Calculated properties

the reaction Rh(CO)2* → Rh(CO)* + CO* on Al/Rh-terminated RhAl(110) precovered with 11.9 Al per nm², 1.01 nm² cell
functional: RPBE//rev-vdW-DF2
remark: the barrier may be too high, as the path starts above the reactants' lowest state
activation energy (E_a) relative to the adsorbed reactant state: 1.01 eV
transition-state energy relative to that on the clean surface, both referenced to the gas phase: -0.18 eV

the reaction Ru(PhEt)(chd)* → Ru(cyclo[C(CHCH3)CHCHCHCHCH])(chd)* + H* on Ru(0001) precovered with 7.5 CO per nm², 1.59 nm² cell, PhEt: ethylbenzene, chd: 1,3-cyclohexadiene
functional: rev-vdW-DF2
remark: this method missed its lab check on clean surfaces' barriers; the barrier may be too high, as the path starts above the reactants' lowest state
activation energy (E_a) relative to the adsorbed reactant state: 0.48 eV
transition-state energy relative to that on the clean surface, both referenced to the gas phase: 0.17 eV

CHCHCCHCH* → CHCHCCHC* + H* on Ir(100)
functional: RPBE//rev-vdW-DF2
activation energy (E_a) relative to the adsorbed reactant state: 1.24 eV

reaction CH3OH* → CH3* + OH* on Rh(111) precovered with 1.3 hfac per nm², 1.57 nm² cell, hfac: hexafluoroacetylacetonate
functional: RPBE//rev-vdW-DF2
remark: the barrier may be too high, as the path starts above the reactants' lowest state
activation energy (E_a) relative to the adsorbed reactant state: 2.18 eV
E_a,rev (from separately adsorbed products): 1.85 eV
saddle-point energy with respect to the gaseous reactant: 1.83 eV

SiH3Cl* dissociation to SiH3* + Cl* on the (111) face of Si-terminated CoSi2 carrying 1.8 PF3 per nm², supercell area of 1.12 nm²
functional: optB88-vdW//rev-vdW-DF2
remark: the same calculation in rev-vdW-DF2 missed its lab check on clean surfaces' barriers
activation energy (E_a) relative to the adsorbed reactant state: 0.80 eV
E_a,rev (from separately adsorbed products): 1.29 eV
saddle-point energy with respect to the gaseous reactant: 0.36 eV
transition-state energy relative to that on the clean surface, both referenced to the gas phase: -0.11 eV

reaction Ni(dmap)2* → Ni(dmap)* + dmap* on Ni/Si-terminated NiSi(111) precovered with 5.2 Cl per nm², 1.54 nm² cell, dmap: 1-dimethylamino-2-propoxide
functional: optB88-vdW//rev-vdW-DF2
remark: the same calculation in rev-vdW-DF2 missed its lab check on clean surfaces' barriers; the layer rearranges into a higher form than its reference, and a lower one may exist; the search may have missed a lower arrangement of the layer; a lower path may have been missed
activation energy (E_a) relative to the adsorbed reactant state: 0.35 eV
saddle-point energy with respect to the gaseous reactant: -2.62 eV

the reaction SiBrI2* → SiI2* + Br* on Si-terminated Mo5Si3(110)
functional: RPBE//rev-vdW-DF2
remark: further bonds break past the saddle
activation energy (E_a) relative to the adsorbed reactant state: 0.13 eV

decomposition of SiHCl3* to SiCl3* + H* over silicon-terminated Mo3Si(110) with preadsorbed iodine (5.9 atoms/nm²), supercell area of 1.35 nm²
functional: optB88-vdW//rev-vdW-DF2
remark: the same calculation in rev-vdW-DF2 missed its lab check on clean surfaces' barriers; the barrier may be too high, as the path starts above the reactants' lowest state; the layer rearranges into a higher form than its reference, and a lower one may exist
activation energy (E_a) relative to the adsorbed reactant state: 1.71 eV
saddle-point energy with respect to the gaseous reactant: 1.29 eV

the reaction Mo(CH2CHCH2)4* → Mo(CH2CHCH2)3* + CH2CHCH2* on Mo(110) precovered with 11.4 H per nm², 1.75 nm² cell
functional: RPBE//rev-vdW-DF2
remark: the reactant is unbound in this method, so this means little
activation energy (E_a) relative to the adsorbed reactant state: 0.91 eV

loss of CH3CH(CH2)CH3 from adsorbed Al(CH3CH(CH2)CH3)Cl2, giving AlCl2* + CH3CH(CH2)CH3* on Al-terminated D023-ZrAl3(110)
functional: optB88-vdW//rev-vdW-DF2
remark: the same calculation in rev-vdW-DF2 missed its lab check
activation energy (E_a) relative to the adsorbed reactant state: 0.49 eV
saddle-point energy with respect to the gaseous reactant: -1.63 eV

dissociation of adsorbed AlH(CH3)2 into adsorbed AlH(CH3) and CH3 on the Al-terminated Al3Ta(110) surface precovered with 17.2 aluminum atoms per nm², supercell area of 1.4 nm²
functional: optB88-vdW//rev-vdW-DF2
remark: the same calculation in rev-vdW-DF2 missed its lab check on clean surfaces' barriers; the barrier may be too high, as the path starts above the reactants' lowest state
activation energy (E_a) relative to the adsorbed reactant state: 0.47 eV
saddle-point energy with respect to the gaseous reactant: -0.74 eV
transition-state energy relative to that on the clean surface, both referenced to the gas phase: 0.38 eV

CH2N* → HCN* + H* on Pt(111)
functional: rev-vdW-DF2
remark: this method missed its lab check
activation energy (E_a) relative to the adsorbed reactant state: 1.16 eV

the reaction RuO4* → RuO3* + O* on Al-terminated RuAl(100) precovered with 16.7 H per nm², 1.07 nm² cell
functional: optB88-vdW//rev-vdW-DF2
remark: the same calculation in rev-vdW-DF2 missed its lab check on clean surfaces' barriers; the surface itself rearranges; the layer rearranges into a higher form than its reference, and a lower one may exist; the saddle has no imaginary mode on a rigid slab
activation energy (E_a) relative to the adsorbed reactant state: 0.85 eV

CH3CH(CH3)NC(CH2)NC(CH2)CH3* → CH3C(CH2)NC(CH2)NC(CH3)CH3* + H* on Al/Cu-terminated η2-CuAl(001) (axes b < c < a)
functional: rev-vdW-DF2
remark: this method missed its lab check
activation energy (E_a) relative to the adsorbed reactant state: 1.28 eV

dissociation of adsorbed SiHBr2 into adsorbed SiHBr and Br on Mo/Si-terminated tetragonal MoSi2(110)
functional: optB88-vdW//rev-vdW-DF2
remark: the same calculation in rev-vdW-DF2 missed its lab check; the saddle has no imaginary mode on a rigid slab; the saddle is mainly another motion than the bond's breaking
activation energy (E_a) relative to the adsorbed reactant state: 0.24 eV

reaction Ni(CH2CHCH2)(Cp)* → Ni(CH2CCH2)(Cp)* + H* on Si-terminated NiSi2(111) precovered with 5.2 H per nm², supercell area of 1.15 nm²
functional: r2SCAN+rVV10//rev-vdW-DF2
remark: the same calculation in rev-vdW-DF2 missed its lab check on clean surfaces' barriers; the saddle is mainly another motion than the bond's breaking
activation energy (E_a) relative to the adsorbed reactant state: 1.50 eV
saddle-point energy with respect to the gaseous reactant: -0.26 eV

the reaction HfHCl2* → HfCl2* + H* on Hf/N-terminated HfN(100)
functional: rev-vdW-DF2
remark: this method missed its lab check
activation energy (E_a) relative to the adsorbed reactant state: 0.78 eV

reaction Cu(hfac)(cod)* → Cu(cod)* + hfac* on Al-terminated θ-CuAl2(001) precovered with 3.8 C2H5 per nm², 1.83 nm² cell, cod: 1,5-cyclooctadiene, hfac: hexafluoroacetylacetonate
functional: rev-vdW-DF2
remark: this method missed its lab check on clean surfaces' barriers; the layer rearranges into a higher form than its reference, and a lower one may exist; an adsorbed state may be short-lived; it may split as it lands
activation energy (E_a) relative to the adsorbed reactant state: 0.17 eV

Ni(cyclo[CCHCHCHCH])(CH2CHCH2)* → Ni(CH2CHCH2)* + cyclo[CCHCHCHCH]* on Al-terminated Ni2Al3(10-11)
functional: optB88-vdW//rev-vdW-DF2
remark: the same calculation in rev-vdW-DF2 missed its lab check; an adsorbate's ring lies on the surface, and has nearly left its metal
activation energy (E_a) relative to the adsorbed reactant state: 0.34 eV